Computed values

NiCuIn4 (I4/mcm) by r²SCAN -> bare intraband plasma frequency ħω_p 6.43 eV, smallest principal Drude plasma energy ħω_p 6.24 eV, lowest plasmon energy 12.13 eV, −Re(ε)/Im(ε) at a wavelength of 633 nm 0.55, solar absorptivity of the opaque material 28 %, daylight transmittance of a 10 nm film 18 %
orthorhombic Ga₃Ir₂NiZr₂Hf (Amm2) by r²SCAN -> bare intraband plasma frequency ħω_p 2.12 eV, smallest principal Drude plasma energy ħω_p 0.95 eV, lowest plasmon energy 17.22 eV, solar absorptivity of the opaque material 46 %, daylight transmittance of a 10 nm film 22 %, spectral extent of optical hyperbolicity 0.00 eV
cubic RuSrRa₂O₆ (Fm-3m) by r²SCAN -> bare intraband plasma frequency ħω_p 0.72 eV, lowest plasmon energy 0.70 eV, width of the transparent window on the high-energy side of the plasmon 0.37 eV, solar absorptivity of the opaque material 78 %, daylight transmittance of a 10 nm film 67 %, average interband contribution to Im(ε) in the 800–2500 nm range 1.9
SrAu (P21/m) by r²SCAN -> bare intraband plasma frequency ħω_p 2.92 eV, smallest principal Drude plasma energy ħω_p 2.34 eV, lowest plasmon energy 7.54 eV, −Re(ε)/Im(ε) at a wavelength of 633 nm 0.88, solar absorptivity of the opaque material 41 %, daylight transmittance of a 10 nm film 58 %